The (1 1 0) surface of Ba1 Sn2 Te3 (space group Pmc2₁) (4.1 Å thin film) was studied in DFT (PBEsol), where its electron affinity equals 3.46 eV.